DFT results

At the r²SCAN+D3(BJ) level, zirconium triselenide [P2_1/m] (+3% biaxial strain parallel to (001), zero out-of-plane strain) shows a lowest zone-center optical phonon frequency (negative if imaginary) of 48.14 cm^-1.